DFT results

Compound & System & Theory & Remark & Result \\
\hline
aqueous-phase scission of the titanium–oxygen bond in Ti(OH)3-OTi(OH)3 (a molecular model for TiO2) by the F⁻ ion & 1 M etchant, 3 extra explicit solvent waters, competing path to the lowest found, bond from metal to incoming group forms first & LC-ωPBE-D3(BJ)/SMD//B3LYP-D4 & this method missed its lab check; the metal has fewer neighbors than in many solids, so may react far more easily than its film; the metal may hold too few waters; ωB97M-V's barriers on metals are below measured ones; forms with a further bridge, which can be much lower, were left out & activation free energy at 25 °C (largest rise from the reactants or any earlier minimum) 42.4 kJ mol⁻¹ \\
MeNH2 adsorbed on α-quartz SiO2(0001) with 9.7 geminal silanols per nm² & coverage 0.70 per nm², intact & r2SCAN+rVV10 & - & surface preparation energy (distortion to the adsorption geometry) 0.50 eV; adsorbate preparation energy 0.01 eV; E_int between the deformed adsorbate and surface -1.25 eV; ΔEc,nl on adsorption (nonlocal dispersion term) -0.15 eV \\